First-principles data

CrCo [P-6m2] by MEAM (force field) => V/N 11 Å³/atom
Cu1 Ti1 Zn1 [P6/mmm] by PET-OMAD-S (machine-learned potential) => VRH shear modulus G 59.14 GPa, Young's modulus E in the Hill approximation 152.7 GPa, C11 243.5 GPa, C12 86.17 GPa, C13 66.38 GPa, C33 184.8 GPa
Co1 La2 N3 [Immm] by r2SCAN => V/N 15 Å³/atom
Ag7Ni3 [C2/m] by HSE06 => calculated bandgap energy 0.0 eV